Crystal	Space group	Case	Method	Remark	Result
AgZnGa6	P4/mmm	-	PET-OMat-S (machine-learned potential)	-	lowest optical phonon at the zone centre (negative if imaginary) 30.39 cm⁻¹
CaGe$_{4}$O$_{9}$	C2	biaxially strained by +0.5% in the (010) plane	PBEsol	-	lowest optical phonon at the zone centre (negative if imaginary) 91.17 cm⁻¹; mean electronic relative permittivity 3.600; long-wavelength refractive index (mean over directions) 1.897
Mg$_{3}$AlN$_{3}$	P4/mmm	-	SevenNet-0 (machine-learned potential)	-	lowest optical phonon at the zone centre (negative if imaginary) 124.0 cm⁻¹
Hg$_{4}$Zn$_{3}$Se$_{2}$Te$_{5}$	R3m	biaxially strained by +2.4% in the (11$\bar{2}$0) plane	r2SCAN	-	lowest optical phonon at the zone centre (negative if imaginary) 15.53 cm⁻¹
In$_{4}$GaSb$_{5}$	Imm2	+2.4% biaxial strain in (001), no Poisson relaxation	r2SCAN	-	lowest optical phonon at the zone centre (negative if imaginary) 39.69 cm⁻¹
BaIn$_{2}$SnO$_{6}$	R3	-	r2SCAN	-	lowest optical phonon at the zone centre (negative if imaginary) 95.95 cm⁻¹; mean electronic relative permittivity 4.314; long-wavelength refractive index (mean over directions) 2.077
NaHTe	P2$_{1}$/m	-	MACE-MPA-0 (machine-learned potential)	doubtful: it relaxed to a cell whose proportions differ from the given one's by over 8%	lowest optical phonon at the zone centre (negative if imaginary) -167.7 cm⁻¹
InGa$_{2}$AlSb$_{4}$	Amm2	biaxially strained by -1% in the (100) plane	r2SCAN	-	lowest optical phonon at the zone centre (negative if imaginary) 36.01 cm⁻¹
PdCd2	P-3m1	-	vdW-DF3-opt2	-	lowest optical phonon at the zone centre (negative if imaginary) 60.35 cm⁻¹
Xe	P63/mmc	at 1.5 GPa	HSE06+D3	-	lowest optical phonon at the zone centre (negative if imaginary) 26.71 cm⁻¹
AuAgCl$_{6}$	R$\bar{3}$	-	PBEsol+D3(BJ)-ATM	-	lowest optical phonon at the zone centre (negative if imaginary) 57.08 cm⁻¹
F	R$\bar{3}$m	under 2 GPa pressure	SevenNet-l3i5+D3(BJ) (machine-learned potential)	doubtful: it relaxed to a cell whose proportions differ from the given one's by over 8%	lowest optical phonon at the zone centre (negative if imaginary) 91.19 cm⁻¹